Computed values

According to DFT (r2SCAN), Au₂W₃Ta₃ (space group R3̄, rhombohedral) (superlattice with 2/2 periodicity) has a theoretical density of 18.33 g/cm^3, a mean nearest-neighbour distance of 2.599 Å, a lattice constant a of 7.211 Å, a c of 17.96 Å, a Ta–neighbour distance averaged over the 14 closest atoms of 2.996 Å and a W–neighbour distance averaged over the 14 closest atoms of 2.967 Å. At the HISS level, ErGdB₃C₂ (space group Amm2, orthorhombic) (superlattice with 1/1 periodicity) shows a net spin moment of 1.48 μB/atom. At the DFT (r2SCAN) level, Lu₄Sb₂BiAs (space group R3̄m, rhombohedral) (superlattice with 2/2 periodicity) shows an E_f of -1.25 eV atom⁻¹. According to DFT (r2SCAN), Ga₆CdLiCa₂ (space group P4̄m2, tetragonal) (superlattice with 2/2 periodicity) has an atomic volume of 20.1 A^3/atom.